## Fe4Pd4Ni5 (I4/m)
PET-OMat-S (machine-learned potential) results
elastic tensor component C44: 99.61 GPa
VRH Poisson's ratio: 0.337
polycrystalline longitudinal elastic wave velocity v_l: 5.145 km/s
v_t (polycrystal): 2.549 km/s
Θ_D (elastic): 365.3 K

## ZrV2N (P4/nmm)
PET-OMat-S (machine-learned potential) results
elastic tensor component C44: 46.18 GPa
VRH Poisson's ratio: 0.327

## Hg2Zn3Se4Te (R3m)
Stillinger-Weber (force field) results
elastic tensor component C44: 21.15 GPa
VRH Poisson's ratio: 0.325
polycrystalline longitudinal elastic wave velocity v_l: 3.820 km/s
v_t (polycrystal): 1.944 km/s
Θ_D (elastic): 219.1 K

## Co4Fe3Pd (P-6m2)
MACE-MPA-0 (machine-learned potential) results
elastic tensor component C44: 40.92 GPa
VRH Poisson's ratio: 0.347
polycrystalline longitudinal elastic wave velocity v_l: 4.982 km/s
v_t (polycrystal): 2.412 km/s
Θ_D (elastic): 352.4 K

## SnSi6C2Ge5 (R3m)
PET-OMAD-S (machine-learned potential) results
elastic tensor component C44: 42.92 GPa
VRH Poisson's ratio: 0.267
hardness (Vickers, empirical estimate): 7.469 GPa
polycrystalline longitudinal elastic wave velocity v_l: 6.030 km/s
v_t (polycrystal): 3.399 km/s
Θ_D (elastic): 424.2 K

## BaMg2As2O8 (R-3)
SevenNet-0 (machine-learned potential) results
elastic tensor component C44: 33.35 GPa
VRH Poisson's ratio: 0.226
polycrystalline longitudinal elastic wave velocity v_l: 4.989 km/s
v_t (polycrystal): 2.968 km/s
Θ_D (elastic): 407.8 K

## TaAs (tantalum arsenide) (Fm-3m)
SOGGA11 results
elastic tensor component C44: 23.46 GPa
VRH Poisson's ratio: 0.343

## TaW4 (I4/m)
PET-OMat-S (machine-learned potential) results
elastic tensor component C44: 102.8 GPa
VRH Poisson's ratio: 0.319
polycrystalline longitudinal elastic wave velocity v_l: 4.798 km/s
v_t (polycrystal): 2.476 km/s
Θ_D (elastic): 324.1 K
observed: Ta0.20W0.80 (alloy, A2 (bcc), Im-3m): Debye temperature = 354 K (calorimetric, low-temperature limit)